First-principles data

IrPtAg<sub>2</sub>Al<sub>4</sub> [P4mm], +3% uniaxial strain along [100] / r2SCAN+SOC / computed band gap: 0.0 eV